Calculated properties

DFT-LDA predicts that Mg2SnSe4 (Fd-3m, #227) has a calculated VBM–CBM gap of 0.0 eV.